According to PBEsol, BaPbC4N4S4 (space group C2) has a mean atomic volume of 20 Å³ per atom. According to r2SCAN, ordered AlP$_{0.5}$As$_{0.5}$ (space group #156) (at 1 GPa) has a mean atomic volume of 21 Å³ per atom. At the r2SCAN level, LaRuP (space group #194) shows a mean atomic volume of 21 Å³ per atom. According to r2SCAN, PbSiS4 (space group I-4) has a mean atomic volume of 27 Å³ per atom.